According to r2SCAN+rVV10, a free-standing (0001) film of 4 cation layers cut from layered hexagonal (P63/mmc) ZnO (indexed on a 3.4 × 3.4 × 4.4 Å cell, bare) (remark: not checked against measurements) has a cation Bader charge averaged over cation layer 1 on both sides (layer 1 = outermost) of 1.27 e and a cation Bader charge averaged over cation layer 2 on both sides (layer 1 = outermost) of 1.29 e. According to r2SCAN+rVV10, a free-standing (010) film of 7 cation layers cut from polar orthorhombic (Pca21) ZrO2 (polar axis c, bare) (remark: not checked against measurements) has a mean QTAIM charge of the cations in cation plane 1 from the surface with the higher vacuum level of 2.60 e, a mean QTAIM charge of the cations in cation plane 2 from the surface with the higher vacuum level of 2.67 e, a mean QTAIM charge of the cations in cation plane 3 from the surface with the higher vacuum level of 2.67 e, a mean QTAIM charge of the cations in cation plane 4 from the surface with the higher vacuum level of 2.68 e, a mean QTAIM charge of the cations in cation plane 5 from the surface with the higher vacuum level of 2.68 e and a mean QTAIM charge of the cations in cation plane 6 from the surface with the higher vacuum level of 2.67 e. According to r2SCAN+rVV10, a free-standing (110) film of 12 cation layers cut from rock salt (Fm-3m) GaN (bare) (remark: not checked against measurements; it may have no barrier to the lower form; only metastable) has a cation Bader charge averaged over cation layer 1 on both sides (layer 1 = outermost) of 1.51 e, a cation Bader charge averaged over cation layer 2 on both sides (layer 1 = outermost) of 1.56 e, a cation Bader charge averaged over cation layer 3 on both sides (layer 1 = outermost) of 1.66 e, a cation Bader charge averaged over cation layer 4 on both sides (layer 1 = outermost) of 1.73 e, a cation Bader charge averaged over cation layer 5 on both sides (layer 1 = outermost) of 1.74 e and a cation Bader charge averaged over cation layer 6 on both sides (layer 1 = outermost) of 1.73 e. According to r2SCAN+rVV10, a freestanding (110) film of cubic-phase CeO2 (fluorite, space group Fm-3m) with a thickness of 8 cation layers (with 2 H2O taken up on each face per 42 Å² cell) (remark: not checked against measurements) has a cation Bader charge averaged over cation layer 1 on both sides (layer 1 = outermost) of 2.39 e, a cation Bader charge averaged over cation layer 2 on both sides (layer 1 = outermost) of 2.39 e, a cation Bader charge averaged over cation layer 3 on both sides (layer 1 = outermost) of 2.39 e and a cation Bader charge averaged over cation layer 4 on both sides (layer 1 = outermost) of 2.38 e. According to r2SCAN+rVV10, a free-standing (001) film of 2 cation layers cut from antipolar orthorhombic (Pbca) HfO2 (indexed on a 10.0 × 5.2 × 5.0 Å cell, bare) (remark: not checked against measurements; the film left that phase as it relaxed, and what it became depends on the search) has a cation Bader charge averaged over cation layer 1 on both sides (layer 1 = outermost) of 2.58 e. At the r2SCAN+rVV10 level, a substrate-free brookite-type TiO2 film ((100) orientation, 5 cation layers) (indexed on a 9.2 × 5.4 × 5.1 Å cell, bare) (remark: not checked against measurements) shows a mean QTAIM charge of the cations in cation plane 1 from the surface with the higher vacuum level of 2.23 e, a mean QTAIM charge of the cations in cation plane 2 from the surface with the higher vacuum level of 2.35 e, a mean QTAIM charge of the cations in cation plane 3 from the surface with the higher vacuum level of 2.35 e, a mean QTAIM charge of the cations in cation plane 4 from the surface with the higher vacuum level of 2.35 e and a mean QTAIM charge of the cations in cation plane 5 from the surface with the higher vacuum level of 2.24 e. At the r2SCAN+rVV10 level, a freestanding (101)-oriented Hf0.5Zr0.5O2 thin film 8 cation layers thick, cut from the ferroelectric orthorhombic Pca2_1 phase (polar axis c, Hf and Zr in alternate planes, 1×2 cell, with 3 × (OH⁻ added on the positive face and H⁺ added on the negative face) per 74 Å² cell) (remark: not checked against measurements) shows an average Bader charge on the cations of cation plane 1, counting from the surface with positive polarization charge of 2.62 e, an average Bader charge on the cations of cation plane 2, counting from the surface with positive polarization charge of 2.66 e, an average Bader charge on the cations of cation plane 3, counting from the surface with positive polarization charge of 2.67 e, an average Bader charge on the cations of cation plane 4, counting from the surface with positive polarization charge of 2.67 e, an average Bader charge on the cations of cation plane 5, counting from the surface with positive polarization charge of 2.67 e and an average Bader charge on the cations of cation plane 6, counting from the surface with positive polarization charge of 2.66 e. According to r2SCAN+rVV10, a free-standing (001) film of 5 cation layers cut from θ (C2/m) Al2O3 (indexed on a 11.8 × 2.9 × 5.6 Å cell, bare) (remark: not checked against measurements) has a mean QTAIM charge of the cations in cation plane 1 from the surface with the higher vacuum level of 2.48 e, a mean QTAIM charge of the cations in cation plane 2 from the surface with the higher vacuum level of 2.50 e, a mean QTAIM charge of the cations in cation plane 3 from the surface with the higher vacuum level of 2.50 e, a mean QTAIM charge of the cations in cation plane 4 from the surface with the higher vacuum level of 2.50 e and a mean QTAIM charge of the cations in cation plane 5 from the surface with the higher vacuum level of 2.48 e. According to r2SCAN+rVV10, a free-standing β-Ga2O3 (100) slab (C2/m phase) with 6 cation layers (indexed on a 12.2 × 3.0 × 5.8 Å cell, 2×1 cell, with 2 NH3 taken up on each face per 35 Å² cell) (remark: not checked against measurements) has a cation Bader charge averaged over cation layer 1 on both sides (layer 1 = outermost) of 1.92 e, a cation Bader charge averaged over cation layer 2 on both sides (layer 1 = outermost) of 1.96 e and a cation Bader charge averaged over cation layer 3 on both sides (layer 1 = outermost) of 1.96 e.